r2SCAN+rVV10 run on orthorhombic Sb2Se3 (Pnma), Gd on Sb's site, on the 4c site with 6 Se neighbours at a mean 2.95 Å finished: shortest Gd–Se bond length, q = +2 = 2.88 Å, off-center displacement of Gd (charge state +2) = 0.71 Å, shortest Gd–Se bond length, q = 0 = 2.90 Å, off-center displacement of Gd (charge state 0) = 0.43 Å, shortest Gd–Se bond length, q = -2 = 2.87 Å, off-center displacement of Gd (charge state -2) = 0.47 Å